{"compound": "adsorbate-free Cu(111)", "system": "surface Cu atom (bonded to 9 Cu, and to C of the adsorbate; 0.1 Å above the adsorbate-free surface's top heavy atom; one of 3 alike) beside intact adsorbed benzaldehyde, surface coverage 1.14 nm⁻²", "method": "r2SCAN ΔSCF on r2SCAN+rVV10 geometries", "remark": "its lab check passed, but had no case like this", "Cu 2p3/2 binding energy (referenced to the Fermi level, calibrated to one measured line) [eV]": 932.89, "Cu 2p3/2 core-level shift with respect to the substrate line [eV]": 0.09, "initial-state part of BE(Cu 2p3/2) − BE(substrate Cu 2p3/2) [eV]": 0.07, "final-state term of ΔEB(Cu 2p3/2) relative to the substrate peak [eV]": 0.02}